[r2SCAN] ScVIr₂Sb₂ [Pmn2₁], 193Ir Mössbauer spectrum: mean isomer shift δ with respect to metallic iridium = 0.49 mm/s
[r2SCAN] Au6ZnGa2 [C2/m]: ΔEf = -0.11 eV per atom
[r2SCAN+rVV10] Sr₂Pd₃Bi₂ [C2/m]: elastic stiffness constant C46 = 0.5 GPa
[r2SCAN] BaNi₂P₂ [Fddd]: ε″ (interband, 0.5 eV) = 86, ε″ (interband, 0.75 eV) = 49, ε″ (interband, 1 eV) = 29, ε″ (interband, 1.25 eV) = 17, ε″ (interband, 1.5 eV) = 13, ε″ (interband, 2 eV) = 5.3
[r2SCAN] Y₅ZrZn₆ [Cmmm]: magnetic moment = 0.00 μB/atom
[r2SCAN] Ni4AuSe8 [F-43m]: CIELAB lightness L* = 74, a* value = 3, b* = 4, C* = 5
[r2SCAN+rVV10] La₂AgInSe₅ [Cmc2₁]: number of 4d electrons per silver atom in filled states = 9.8, DOS-weighted average of E − E_VBM over occupied Ag 4d states = -3.40 eV, number of 5d electrons per lanthanum atom in filled states = 1.8, number of 4f electrons per lanthanum atom in filled states = 0.2, DOS-weighted average of E − E_VBM over occupied La 4f states = -1.45 eV, number of 5s electrons per indium atom in filled states = 1.0
[r2SCAN] Ce₂NiGa₁₀ [I4/mmm]: average volume per atom = 18.6 Å³/atom